First-principles data

[r2SCAN+rVV10] Si(100)-(2×1), with one Br on each dimer atom, surface Br atom (bonded to Al of the adsorbate; 2.8 Å above the adsorbate-free surface's top heavy atom) beside reacted AlMe2Cl (split into CH3AlBrCl (with Br from the slab, with no bond to the surface) and CH3 (on Si)), coverage 0.85 per nm² (remark: other products may be lower): d(Br–Al_ads) = 2.26 Å